Computed values

dimerized Si(100)-(2×1) surface saturated with one Cl atom per dimer atom, Si3H8 adsorbed, slab cell with a surface area of 1.18 nm² / r2SCAN+rVV10 / d_min(Si_molecule–Cl_surface) 3.75 Å